Calculated properties

## amorphous SiO₂ with a surface OH density of 4.1 nm⁻², C atom (in a molecule with no bond to the surface; bonded to 3 H and O) of intact adsorbed SiMe3(OMe), surface coverage 0.69 nm⁻²
HSE06 ΔSCF on r²SCAN+rVV10 geometries results
remark: not checked against measurements; one small patch, and a learned potential made the glass; the surface is metastable, as it has a lower form
core-level C 1s binding-energy shift (relative to C bonded to 3 H and O in gaseous SiMe3(OMe)): -0.39 eV